First-principles data

compound; space group; case; method; directionally averaged tensile surface stress [N/m]
tetragonal Sm9Ga4 intermetallic; I4/m; (100) slab, top layer a half layer of Sm, then Sm and SmGa; DFT-r2SCAN; 1.0
monoclinic ytterbium zinc germanide Yb2Zn3Ge3; C2/m; (001) slab, top layer Yb, then Zn; DFT-r2SCAN; 1.5
monoclinic barium zirconium oxide Ba2Zr6O13; C2/m; (001) slab, top layer Zr, then O and O; DFT-r2SCAN; 1.8
triclinic strontium chromium oxide Sr2Cr3O8; P-1; (001) slab, top layer Sr, then 4 O; r2SCAN+U; -0.4
monoclinic Ba2GeP2; P2_1/c; (010) slab, top layer Ba, then Ba and 2 P; r2SCAN+rVV10; 0.4
monoclinic Ba2SnTe2Se2; P2_1/m; (001) slab, top layer Ba, then Te; r2SCAN+rVV10; 0.0
tetragonal barium niobium oxide BaNb7O9; P4/mmm; (101) slab, top layer a half layer of O, then Nb2O2; DFT-r2SCAN; 1.3
tetragonal barium scandium oxide Ba3Sc2O7; I4/mmm; (103) slab, top layer a half layer of Ba, then O; DFT-r2SCAN; 0.6